When Ni_Al in 2H-AlN (net magnetization 2 μB (q = +1), 3 μB (q = 0)) is calculated with r²SCAN, the mass-weighted displacement ΔQ between the charge states (+1/0) is 0.82 amu^½ Å and the largest displacement of an atom between the charge states (+1/0) is 0.09 Å.